First-principles data

Compound	Symmetry	System	Method	Result
ordered Si₀.₁₂₅Ge₀.₈₇₅	#215	-2% biaxial strain in the (110) plane	MACE-MPA-0 (machine-learned potential)	strain-induced change in total energy 9.265 meV/atom; average in-plane stress (tensile positive) -3.320 GPa
ordered CoGe₀.₅Si₀.₅	#4	+1.5% uniaxial strain along [100]	DFT-r2SCAN	longest Ge bond length in the first coordination shell 2.831 Å; average strain perpendicular to the loading direction -0.442 %